When vacancy-mediated migration of gallium in trigonal Al3Ni2 [No. 164] (occupying the Al lattice site, associated with a missing Al atom) is calculated with RPBE on r2SCAN geometries (remark: the same calculation in r2SCAN missed its lab check; an upper bound), the activation energy of diffusion at a fixed vacancy concentration is 0.64 eV.
We ran r2SCAN on vacancy-mediated migration of zinc in hexagonal MoC (molybdenum monocarbide) [No. 187] (occupying the C lattice site, associated with a missing C atom) (remark: this method missed its lab check) and found that its activation energy of diffusion at a fixed vacancy concentration is 1.81 eV.
When In migration by the vacancy mechanism in MoN [Pnma] (on Mo's site, paired with a vacancy of Mo, axes b < c < a) is calculated with r2SCAN (remark: this method missed its lab check; the perfect host can distort, which makes this less sure; a structure wasn't relaxed in its final electronic state), the activation energy of diffusion at a fixed vacancy concentration is 2.25 eV.
We ran r2SCAN on La migration by the vacancy mechanism in Ru2Al3 [I4/mmm] (on Al's site, paired with a vacancy of Al) (remark: this method missed its lab check) and found that its activation energy of diffusion at a fixed vacancy concentration is 1.00 eV.
We ran optB86b-vdW on r2SCAN geometries on vacancy-mediated migration of yttrium in hexagonal WC (tungsten carbide) [No. 187] (occupying the W lattice site, associated with a missing W atom) (remark: the same calculation in r2SCAN missed its lab check; may not be converged with the cell's size) and found that its activation energy of diffusion at a fixed vacancy concentration is 2.90 eV.
When Ag migration by the vacancy mechanism in IrSi [Pnma] (on Ir's site, paired with a vacancy of Ir, axes b < a < c) is calculated with r2SCAN (remark: this method missed its lab check; an upper bound), the activation energy of diffusion at a fixed vacancy concentration is 3.23 eV.
We ran r2SCAN on Y migration by the vacancy mechanism in RhAl [Pm-3m] (on Rh's site, paired with a vacancy of Rh) (remark: this method missed its lab check; may not be converged with the cell's size; an upper bound) and found that its activation energy of diffusion at a fixed vacancy concentration is 3.38 eV.
We ran PBEsol on r2SCAN geometries on vacancy-mediated migration of zirconium in orthorhombic RhSi (rhodium silicide) [No. 62] (replacing rhodium, paired with a rhodium vacancy, b the shortest and c the longest axis) (remark: the same calculation in r2SCAN missed its lab check; may not be converged with the cell's size; an upper bound) and found that its activation energy of diffusion at a fixed vacancy concentration is 2.28 eV.
When vacancy-mediated migration of zirconium in orthorhombic TiSi2 (titanium disilicide) [No. 63] (on the Ti site, paired with a V_Ti, axes a < c < b) is calculated with RPBE on r2SCAN geometries (remark: the same calculation in r2SCAN missed its lab check; an upper bound), the activation energy of diffusion at a fixed vacancy concentration is 5.08 eV.
We ran PBEsol on r2SCAN geometries on vacancy-mediated migration of titanium in trigonal Ta2C (tantalum hemicarbide) [No. 164] (occupying the Ta lattice site, associated with a missing Ta atom) (remark: the same calculation in r2SCAN missed its lab check) and found that its activation energy of diffusion at a fixed vacancy concentration is 3.22 eV.
We ran optB86b-vdW on r2SCAN geometries on vacancy-mediated migration of indium in cubic NiAl (nickel monoaluminide) [No. 221] (starting from an In_Ni–V_Ni pair, whose minimum-energy arrangement puts In on the Al sublattice) (remark: the same calculation in r2SCAN missed its lab check; an upper bound) and found that its activation energy of diffusion at a fixed vacancy concentration is 2.13 eV.
When vacancy-mediated migration of sodium in cubic AlOs [No. 221] (occupying the Al lattice site, associated with a missing Al atom) is calculated with optB86b-vdW on r2SCAN geometries (remark: the same calculation in r2SCAN missed its lab check; a lower, disordered structure isn't counted), the activation energy of diffusion at a fixed vacancy concentration is 2.74 eV.
When vacancy-mediated migration of cadmium in hexagonal NbN (niobium nitride) [No. 187] (occupying the Nb lattice site, associated with a missing Nb atom) is calculated with optB86b-vdW on r2SCAN geometries (remark: the same calculation in r2SCAN missed its lab check), the activation energy of diffusion at a fixed vacancy concentration is 2.47 eV.
We ran RPBE on r2SCAN geometries on vacancy-mediated migration of cadmium in cubic RuTi [No. 221] (occupying the Ru lattice site, associated with a missing Ru atom) (remark: the same calculation in r2SCAN missed its lab check; an upper bound) and found that its activation energy of diffusion at a fixed vacancy concentration is 3.68 eV.
When vacancy-mediated migration of rhodium in hexagonal TaB2 (tantalum diboride) [No. 191] (occupying the Ta lattice site, associated with a missing Ta atom) is calculated with r2SCAN (remark: this method missed its lab check; the ideal crystal is unstable in this method), the activation energy of diffusion at a fixed vacancy concentration is 4.71 eV.
When vacancy-mediated migration of osmium in tetragonal MoSi2 (molybdenum disilicide) [No. 139] (occupying the Mo lattice site, associated with a missing Mo atom) is calculated with optB86b-vdW on r2SCAN geometries (remark: the same calculation in r2SCAN missed its lab check; may not be converged with the cell's size; an upper bound), the activation energy of diffusion at a fixed vacancy concentration is 5.69 eV.
We ran optB86b-vdW on r2SCAN geometries on vacancy-mediated migration of copper in hexagonal NbSi2 (niobium disilicide) [No. 180] (occupying the Si lattice site, associated with a missing Si atom) (remark: the same calculation in r2SCAN missed its lab check) and found that its activation energy of diffusion at a fixed vacancy concentration is 0.87 eV.
We ran PBEsol on r2SCAN geometries on Co migration by the vacancy mechanism in ZrSi2 [Cmcm] (on Si's site, paired with a vacancy of Si, axes c < a < b) (remark: the same calculation in r2SCAN missed its lab check) and found that its activation energy of diffusion at a fixed vacancy concentration is 1.28 eV.
We ran PBEsol on r2SCAN geometries on vacancy-mediated migration of tungsten in hexagonal V2AlC (vanadium aluminum carbide) [No. 194] (occupying the Al lattice site, associated with a missing Al atom) (remark: the same calculation in r2SCAN missed its lab check) and found that its activation energy of diffusion at a fixed vacancy concentration is 1.39 eV.
When vacancy-mediated migration of osmium in cubic PtAl2 (platinum dialuminide) [No. 225] (occupying the Al lattice site, associated with a missing Al atom) is calculated with r2SCAN (remark: this method missed its lab check), the activation energy of diffusion at a fixed vacancy concentration is 1.73 eV.
We ran r2SCAN on vacancy-mediated migration of ruthenium in cubic Mo3Si (trimolybdenum silicide) [No. 223] (occupying the Mo lattice site, associated with a missing Mo atom) (remark: this method missed its lab check; an upper bound) and found that its activation energy of diffusion at a fixed vacancy concentration is 2.60 eV.
We ran PBEsol on r2SCAN geometries on vacancy-mediated migration of rhodium in hexagonal TiB2 (titanium diboride) [No. 191] (occupying the Ti lattice site, associated with a missing Ti atom) (remark: the same calculation in r2SCAN missed its lab check; may not be converged with the cell's size) and found that its activation energy of diffusion at a fixed vacancy concentration is 4.94 eV.
When vacancy-mediated migration of vanadium in trigonal W2C (ditungsten carbide) [No. 162] (occupying the W lattice site, associated with a missing W atom) is calculated with r2SCAN (remark: this method missed its lab check), the activation energy of diffusion at a fixed vacancy concentration is 2.58 eV.
We ran optB86b-vdW on r2SCAN geometries on vacancy-mediated migration of zinc in tetragonal N2TaTi [No. 141] (atomically ordered alloy, impurity substituting for nitrogen and paired with a vacant nitrogen site) (remark: the same calculation in r2SCAN missed its lab check) and found that its activation energy of diffusion at a fixed vacancy concentration is 2.09 eV.